We ran DFT-r2SCAN on the Zr2N2Te (11-20) surface in P63/mmc (thickness t = 7.3 Å) and found that its IP is 5.45 eV.

Experiment gives ZnO (P63mc) an ionisation energy of 7.3 eV (n-type, depends on adsorbed gases). We ran DFT (LDA) on the (001) facet of ZnO (zinc monoxide) in Pnma (thickness t = 5.2 Å) and found that its IP is 5.76 eV.